Simulation summary

[hybrid DFT (HSE06)] monoclinic HNaO: computed smallest direct gap = 4.793 eV
[DFT (r2SCAN)] HfTe5, atomically thin sheet, +1.5% biaxial strain in its plane (remark: doubtful): work function = 4.5 eV